Computed values

According to PBEsol + transition-state theory with r2SCAN vibrations, Zr-Al divacancy in Zr4Al3 [P6/mmm] (remark: the same calculation in r2SCAN missed its lab check on diffusion in compounds) has a lg D of the defect itself, ⊥ c, 300 °C, D in cm² s⁻¹ of -14.3. At the r2SCAN + transition-state theory with r2SCAN vibrations level, the Rh monovacancy on the mixed Rh–Si termination of B20-type RhSi(100) (ideal cut, lowest-energy termination) (remark: this method missed its lab check on pure metals' adatoms) shows a defect diffusion coefficient at 300 °C along the slower of two perpendicular surface axes (log10 of the value in cm²/s) of -21.2, a log10 of the surface mass-transport diffusivity δD (cm³/s) at 100 °C along the slower of two perpendicular surface axes of the stoichiometric crystal of -53.7, a log10 of the surface mass-transport diffusivity δD (cm³/s) at 300 °C along the slower of two perpendicular surface axes of the stoichiometric crystal of -37.9 and a log10 of the surface mass-transport diffusivity δD (cm³/s) at 400 °C along the slower of two perpendicular surface axes of the stoichiometric crystal of -33.5. According to RPBE + transition-state theory with r2SCAN vibrations, an adatom of copper on the C2/m CuAl(11-1) surface with aluminum as the topmost layer (top atoms shifted to the lowest form found in the cut's own cell, cell with β = 125°) (remark: the same calculation in r2SCAN missed its lab check on pure metals' adatoms; another, rearranged cut of this plane is lower; this form of the face wouldn't be stable in equilibrium) has a log10 of the defect diffusivity perpendicular to [1-10] in cm²/s at 300 °C of -9.6, a common logarithm of the surface mass-transport product δD (cm³/s) across [1-10] in stoichiometric material at 100 °C of -25.7, a common logarithm of the surface mass-transport product δD (cm³/s) across [1-10] in stoichiometric material at 300 °C of -20.3 and a common logarithm of the surface mass-transport product δD (cm³/s) across [1-10] in stoichiometric material at 400 °C of -18.8. At the RPBE + transition-state theory with r2SCAN vibrations level, the Rh self-interstitial (Rh_i) in Rh2Si [Pnma] (remark: the same calculation in r2SCAN missed its lab check on diffusion in compounds) shows a base-10 logarithm of the c-axis defect diffusivity in cm²/s at 300 °C of -5.5. According to RPBE + transition-state theory with r2SCAN vibrations, a vacant Os site on the Os/Si-terminated (110) facet of OsSi (structure type CsCl) (ideal cut) (remark: the same calculation in r2SCAN missed its lab check on pure metals' adatoms; this ideal face wouldn't be stable in equilibrium) has a log10 of the defect diffusivity perpendicular to [001] in cm²/s at 300 °C of -27.3. According to r2SCAN + transition-state theory with r2SCAN vibrations, a vacant Ru site on the Ru/Si-terminated (110) facet of RuSi (structure type CsCl) (ideal cut) (remark: this method missed its lab check on pure metals' adatoms) has a log10 of the defect diffusivity perpendicular to [001] in cm²/s at 300 °C of -29.6, a common logarithm of the surface mass-transport product δD (cm³/s) across [001] in stoichiometric material at 100 °C of -55.7, a common logarithm of the surface mass-transport product δD (cm³/s) across [001] in stoichiometric material at 300 °C of -39.4 and a common logarithm of the surface mass-transport product δD (cm³/s) across [001] in stoichiometric material at 400 °C of -34.8. At the RPBE + transition-state theory with r2SCAN vibrations level, substitutional Si on the Ru sublattice paired with a single Ru vacancy in Ru2Si [Pnma] (remark: the same calculation in r2SCAN missed its lab check on diffusion in compounds; a lower path may exist) shows a log₁₀ of the defect's own diffusivity parallel to b (cm²/s, not multiplied by defect concentration) at 300 °C of -13.7. According to r2SCAN + transition-state theory with r2SCAN vibrations, the Y vacancy on the Y-terminated (010) surface of CrB-type YSi (ideal cut, lowest-energy termination) (remark: this method missed its lab check on pure metals' adatoms; uses lower magnetic states in which it wasn't relaxed; this ideal face wouldn't be stable in equilibrium) has a log10 of the defect diffusivity perpendicular to [001] in cm²/s at 300 °C of -25.3, a common logarithm of the surface mass-transport product δD (cm³/s) across [001] in stoichiometric material at 100 °C of -53.8, a common logarithm of the surface mass-transport product δD (cm³/s) across [001] in stoichiometric material at 300 °C of -38.2 and a common logarithm of the surface mass-transport product δD (cm³/s) across [001] in stoichiometric material at 400 °C of -33.9. According to RPBE + transition-state theory with r2SCAN vibrations, V_Ni-V_Si divacancy in dinickel silicide [Pnma] (remark: the same calculation in r2SCAN missed its lab check on diffusion in compounds; a lower path may exist) has a base-10 logarithm of the c-axis defect diffusivity in cm²/s at 300 °C of -10.4. At the RPBE + transition-state theory with r2SCAN vibrations level, a surface Si vacancy on Sc/Si-terminated ScSi(001) (CrB structure) (ideal cut) (remark: the same calculation in r2SCAN missed its lab check on pure metals' adatoms) shows a log10[D_d (cm²/s)] along [100] at T = 300 °C of -13.0, a common logarithm of the surface mass-transport product δD (cm³/s) for diffusion along [100] in stoichiometric material at 100 °C of -37.8, a common logarithm of the surface mass-transport product δD (cm³/s) for diffusion along [100] in stoichiometric material at 300 °C of -28.0 and a common logarithm of the surface mass-transport product δD (cm³/s) for diffusion along [100] in stoichiometric material at 400 °C of -25.3. According to r2SCAN + transition-state theory with r2SCAN vibrations, the Mo vacancy on Mo/Si-terminated A15 Mo3Si(211) (ideal cut, lowest-energy termination) (remark: this method missed its lab check on pure metals' adatoms; this ideal face wouldn't be stable in equilibrium) has a log10 of the defect diffusivity perpendicular to [01-1] in cm²/s at 300 °C of -18.3, a common logarithm of the surface mass-transport product δD (cm³/s) across [01-1] in stoichiometric material at 100 °C of -42.9, a common logarithm of the surface mass-transport product δD (cm³/s) across [01-1] in stoichiometric material at 300 °C of -31.1 and a common logarithm of the surface mass-transport product δD (cm³/s) across [01-1] in stoichiometric material at 400 °C of -27.8. According to r2SCAN + transition-state theory with r2SCAN vibrations, V_Al-V_Ir divacancy in Al3Ir [P6_3/mmc] (remark: this method missed its lab check on diffusion in compounds; a lower path may exist; the crystal distorts easily, so it may depend on the cell) has a lg D of the defect itself, ⊥ c, 300 °C, D in cm² s⁻¹ of -30.3.